Calculated properties

[DFT (r2SCAN)] cubic Y2O3 (space group No. 206), N_O–Si_Y, charge -2, C1 symmetry, local vibrational mode: the 3rd highest of 3, mainly a stretch of O-Si (remark: its lab check passed, but had no case like this): isotope shift of the harmonic wavenumber (¹⁵N in place of ¹⁴N at the defect's N) = -0.8 cm-1, isotope shift of the harmonic wavenumber (³⁰Si in place of ²⁸Si at the defect's Si) = -4.0 cm-1, isotope shift of the harmonic wavenumber (¹⁸O in place of ¹⁶O at an O 1.75 Å from the defect's Si) = -13.2 cm-1
[DFT (r2SCAN)] α-Al2O3 (space group R-3c), C on Al's site next to Ge on Al's site, charge 0, C3 symmetry, local vibrational mode: the only one (remark: its lab check passed, but had no case like this): isotope shift of the harmonic wavenumber (¹³C in place of ¹²C at the defect's C) = -28.4 cm-1
[DFT (r2SCAN)] hexagonal GaN, Mg_Ga–Si_Ga, charge 0, C1 symmetry, local vibrational mode: the 4th highest of 9, mainly a stretch of N-Si (remark: may lie within the host's longitudinal optical band): isotope shift of the harmonic wavenumber (³⁰Si in place of ²⁸Si at the defect's Si) = -4.4 cm-1
[DFT (r2SCAN)] 2H-MoS2 (space group P63/mmc), C on S's site next to a vacancy of S, 2H polytype, at the measured lattice, charge 0, C3v symmetry, local vibrational mode: the highest of 2, 2-fold degenerate: isotope shift of the harmonic wavenumber (¹³C in place of ¹²C at the defect's C) = -26.9 cm-1